Q: What does HSE06 give for Mg and Ti co-doped wurtzite GaN (4.17% and 4.17% of cation sites, respectively) (zero external stress, random alloy modelled by one Ga₄₄Mg₂Ti₂N₄₈ SQS) (remark: the same calculation in r2SCAN+rVV10 missed its lab check)?
A: The high-frequency dielectric constant perpendicular to the c axis is 5.16 and the ε∞,∥ is 5.32.

Task: estimate the r2SCAN result for Lu-doped wurtzite AlN with Lu on 33.3% of cation sites ((0001) film, 0% biaxial strain, one Al₃₂Lu₁₆N₄₈ SQS) (remark: the same calculation in r2SCAN+rVV10 missed its lab check).
Answer: high-frequency dielectric constant perpendicular to the c axis 4.99 and ε∞,∥ 5.16

Q: What does HSE06 give for Zn and Ge co-doped wurtzite GaN (16.7% and 16.7% of cation sites, respectively) (zero external stress, random alloy modelled by one Ga₃₂Zn₈Ge₈N₄₈ SQS) (remark: the same calculation in r2SCAN+rVV10 missed its lab check)?
A: The high-frequency dielectric constant perpendicular to the c axis is 5.21 and the ε∞,∥ is 5.36.

Task: estimate the PBEsol result for wurtzite ZnO doped with La (8.33% of cation sites), charge-compensated by cation vacancies (4.17% of cation sites) (zero external stress, random alloy modelled by one Zn₄₂La₄O₄₈ SQS) (remark: the same calculation in r2SCAN+rVV10 missed its lab check).
Answer: high-frequency dielectric constant perpendicular to the c axis 4.84 and ε∞,∥ 4.97

Q: What does PBEsol give for wurtzite AlN doped with Zr (18.8% of cation sites), charge-compensated by cation vacancies (6.25% of cation sites) (zero external stress, random alloy modelled by one Al₃₆Zr₉N₄₈ SQS) (remark: the same calculation in r2SCAN+rVV10 missed its lab check)?
A: The high-frequency dielectric constant perpendicular to the c axis is 5.42 and the ε∞,∥ is 5.71.

Q: What does r²SCAN+rVV10 give for wurtzite GaN with Li on 12.5% of the cation sites and Zr on 25% of the cation sites (stress-free, one quasi-random Ga30Zr12Li6N48 cell) (remark: this method missed its lab check)?
A: The high-frequency dielectric constant perpendicular to the c axis is 6.03 and the ε∞,∥ is 6.28.

Task: estimate the r2SCAN result for wurtzite-type AlN with lanthanum on 16.7% of the cation sites, filling adjoining basal planes sequentially (variable-cell relaxation to zero stress, Al₄₀La₈N₄₈ supercell) (remark: the same calculation in r2SCAN+rVV10 missed its lab check).
Answer: high-frequency dielectric constant perpendicular to the c axis 5.51 and ε∞,∥ 5.14

Task: estimate the r²SCAN+rVV10 result for Gd-doped wurtzite GaN with Gd on 8.33% of cation sites ((0001) film, -3% biaxial strain, one Ga₄₄Gd₄N₄₈ SQS) (remark: this method missed its lab check).
Answer: high-frequency dielectric constant perpendicular to the c axis 5.49 and ε∞,∥ 5.85

Q: What does LDA give for wurtzite Zn₀.₆₇Mg₀.₃₃O doped with Hf (4.17% of cation sites), charge-compensated by cation vacancies (4.17% of cation sites) (zero external stress, random alloy modelled by one Zn₂₈Mg₁₆Hf₂O₄₈ SQS) (remark: the same calculation in r2SCAN+rVV10 missed its lab check)?
A: The high-frequency dielectric constant perpendicular to the c axis is 3.89 and the ε∞,∥ is 4.02.

Q: What does PBEsol give for wurtzite GaN doped with Ti (12.5% of cation sites), charge-compensated by cation vacancies (4.17% of cation sites) (zero external stress, random alloy modelled by one Ga₄₀Ti₆N₄₈ SQS) (remark: the same calculation in r2SCAN+rVV10 missed its lab check)?
A: The high-frequency dielectric constant perpendicular to the c axis is 6.14 and the ε∞,∥ is 6.32.

Q: What does HSE06 give for wurtzite Al₀.₇₅Sc₀.₂₅N co-doped with Ca on 4.17% of cation sites and O on 4.17% of anion sites (zero external stress, random alloy modelled by one Al₃₄Sc₁₂Ca₂N₄₆O₂ SQS) (remark: the same calculation in r2SCAN+rVV10 missed its lab check)?
A: The high-frequency dielectric constant perpendicular to the c axis is 4.58 and the ε∞,∥ is 4.76.

Task: estimate the r²SCAN+rVV10 result for wurtzite Al₀.₇₅Sc₀.₂₅N:O with 6.25% anion-site substitution and 2.08% of cation sites vacant for charge compensation ((0001) film, 0% biaxial strain, one Al₃₅Sc₁₂N₄₅O₃ SQS) (remark: this method missed its lab check).
Answer: high-frequency dielectric constant perpendicular to the c axis 4.66 and ε∞,∥ 4.82

Q: What does HSE06 give for B-doped wurtzite Al₀.₇₅Sc₀.₂₅N with B on 2.08% of cation sites (zero external stress, random alloy modelled by one Al₃₅Sc₁₂BN₄₈ SQS) (remark: the same calculation in r2SCAN+rVV10 missed its lab check)?
A: The high-frequency dielectric constant perpendicular to the c axis is 4.63 and the ε∞,∥ is 4.83.

Task: estimate the r2SCAN result for wurtzite ZnO with Li on 4.17% of the cation sites and In on 4.17% of the cation sites (stress-free, one quasi-random Zn44Li2In2O48 cell) (remark: the same calculation in r2SCAN+rVV10 missed its lab check).
Answer: high-frequency dielectric constant perpendicular to the c axis 4.34 and ε∞,∥ 4.40

Q: What does r2SCAN give for La-doped wurtzite GaN with La on 16.7% of cation sites ((0001) film, -2% biaxial strain, one Ga₄₀La₈N₄₈ SQS) (remark: the same calculation in r2SCAN+rVV10 missed its lab check)?
A: The high-frequency dielectric constant perpendicular to the c axis is 6.08 and the ε∞,∥ is 6.33.

Task: estimate the PBEsol result for Ca and Zr co-doped wurtzite AlN (25% and 25% of cation sites, respectively) (zero external stress, random alloy modelled by one Al₂₄Ca₁₂Zr₁₂N₄₈ SQS) (remark: the same calculation in r2SCAN+rVV10 missed its lab check).
Answer: high-frequency dielectric constant perpendicular to the c axis 5.95 and ε∞,∥ 6.19

Task: estimate the PBEsol result for wurtzite ZnO with Mg on 50% of the cation sites, with the dopants filling whole columns along c (stress-free, Zn24Mg24O48 cell) (remark: the same calculation in r2SCAN+rVV10 missed its lab check).
Answer: high-frequency dielectric constant perpendicular to the c axis 3.75 and ε∞,∥ 3.84

Q: What does LDA give for wurtzite Al0.83Sc0.17N with O on 6.25% of the anion sites and compensating vacancies on 2.08% of the cation sites (stress-free, one quasi-random Al39Sc8N45O3 cell) (remark: the same calculation in r2SCAN+rVV10 missed its lab check)?
A: The high-frequency dielectric constant perpendicular to the c axis is 4.78 and the ε∞,∥ is 5.07.

Q: What does r²SCAN+rVV10 give for Ca-doped wurtzite ZnO with Ca on 16.7% of cation sites (zero external stress, random alloy modelled by one Zn₄₀Ca₈O₄₈ SQS) (remark: this method missed its lab check)?
A: The high-frequency dielectric constant perpendicular to the c axis is 4.06 and the ε∞,∥ is 4.10.

Task: estimate the r2SCAN result for Sc-doped wurtzite AlN with Sc on 33.3% of cation sites ((0001) film, -2% biaxial strain, one Al₃₂Sc₁₆N₄₈ SQS) (remark: the same calculation in r2SCAN+rVV10 missed its lab check).
Answer: high-frequency dielectric constant perpendicular to the c axis 4.93 and ε∞,∥ 5.14

Task: estimate the PBEsol result for wurtzite AlN with B on 16.7% of the cation sites, with the dopants filling whole columns along c (stress-free, Al40B8N48 cell) (remark: the same calculation in r2SCAN+rVV10 missed its lab check).
Answer: high-frequency dielectric constant perpendicular to the c axis 4.68 and ε∞,∥ 4.88

Task: estimate the r2SCAN result for wurtzite Al₀.₆₇Sc₀.₃₃N co-doped with Mg on 8.33% of cation sites and O on 8.33% of anion sites (zero external stress, random alloy modelled by one Al₂₈Sc₁₆Mg₄N₄₄O₄ SQS) (remark: the same calculation in r2SCAN+rVV10 missed its lab check).
Answer: high-frequency dielectric constant perpendicular to the c axis 4.84 and ε∞,∥ 5.05

Q: What does PBEsol give for wurtzite Al0.67Sc0.33N with Ca on 6.25% of the cation sites and compensating vacancies on 2.08% of the N sites (stress-free, one quasi-random Al29Sc16Ca3N47 cell) (remark: the same calculation in r2SCAN+rVV10 missed its lab check)?
A: The high-frequency dielectric constant perpendicular to the c axis is 5.56 and the ε∞,∥ is 5.84.

Q: What does r2SCAN give for In-doped wurtzite AlN with In on 8.33% of cation sites ((0001) film, +3% biaxial strain, one Al₄₄In₄N₄₈ SQS) (remark: the same calculation in r2SCAN+rVV10 missed its lab check)?
A: The high-frequency dielectric constant perpendicular to the c axis is 4.48 and the ε∞,∥ is 4.60.